DFT-PBEsol predicts that Mn3 N1 Pt1 [P4̄m2] (-3.6% biaxial strain in the (001) plane) has a magnetic moment per atom of 0.0 μB per atom.
rev-vdW-DF2 gives ordered VW₀.₅Mo₀.₅Te₄ [P3m1] (+1% biaxial strain in the (0001) plane) a magnetic moment per atom of 0.1 μB per atom.
DFT-PBEsol gives Cu2NiSe3 [P-6m2] (at 1.5 GPa) (remark: doubtful: the smearing may have much effect on the result) a magnetic moment per atom of 0.0 μB per atom.
AM05 predicts that H6 Li1 Pb1 Ti1 [F4̄3m] has a magnetic moment per atom of 0.0 μB per atom.
DFT-r2SCAN predicts that Ni [Fm-3m] (at 3 GPa) has a magnetic moment per atom of 0.7 μB per atom. In experiments on Ni (fcc, Fm-3m) at ambient pressure, the saturation moment per atom is 0.6 μB.
DFT-r2SCAN predicts that Cl2 Cu1 F1 V1 [C2/m] (at 4.5 GPa) has a magnetic moment per atom of 0.0 μB per atom.
DFT-PBE predicts that MnGeS2 [C2/m] has a magnetic moment per atom of 0.0 μB per atom.
PBE+U gives Ba3 Mn1 O6 Pt1 [R3̄c] a magnetic moment per atom of 0.5 μB per atom.
DFT-r2SCAN predicts that Cr1 Cu6 F18 Mn2 [P3̄m1] has a magnetic moment per atom of 0.3 μB per atom.
DFT-PBEsol gives C1 Mo1 N3 Ta1 Ti2 [P3m1] a magnetic moment per atom of 0.1 μB per atom.
DFT-PBEsol predicts that Fe3 Li4 Ni1 O8 [R3̄m] (remark: doubtful) has a magnetic moment per atom of 0.3 μB per atom.
DFT-PBEsol predicts that Fe1 Ni2 Pt1 [Pmma] (+3% biaxial strain in the (100) plane) has a magnetic moment per atom of 1.2 μB per atom.